Calculated properties

* Ti2N2O in Cmc2_1, (100)-plane biaxial strain: -3%, cell clamped out of plane: PBE0 computed band gap 4.12 eV
* Ru2P in Pnma, (001)-plane biaxial strain: +1%, cell clamped out of plane: PBEsol mean distance to the nearest neighbour 2.276 Å, shortest distance from Ru to its first shell of neighbours 2.266 Å, longest distance from Ru to its first shell of neighbours 2.513 Å
* PbZn2SeTe2 in Cm: r2SCAN volume 30.8 Å³/atom
* Ga2AlBN4 in Cm: HSE06@PBE computed band gap 3.94 eV
* ZnSnO3 in R3c, biaxially strained by +1% in the (0001) plane: LDA computed smallest direct gap 0.927 eV; vs experiment: unstrained ZnSnO3 (R3c): band gap 3.4 eV
* Zr3Si3N8 in C2: r2SCAN energy of formation -1.38 eV/atom
* WTe2, sheet: PBEsol mean in-plane Young's modulus of the sheet 97.81 N/m
* full-Heusler NbFe2Al in Fm-3m, -1.5% biaxial strain in the (001) plane: PET-OMat-S (machine-learned potential) lowest optical phonon at the zone centre (negative if imaginary) 232.9 cm⁻¹
* Hf3ZrCN3 in Pm: PBEsol density of states within about 0.2 eV of the Fermi level 0.265 states/eV per atom
* ordered Al0.5In1.5O3 in R3: PBEsol energy of formation -1.99 eV/atom
* ordered CdS0.5Se0.5 in P-4m2: r2SCAN+rVV10 volume 26.8 Å³/atom
* Pt3PdSi4 in Pm, biaxially strained by +1.5% in the (010) plane: LDA density of states within about 0.2 eV of the Fermi level 0.246 states/eV per atom, energy relative to the unstrained cell 4.272 meV/atom, mean in-plane stress, positive in tension 3.103 GPa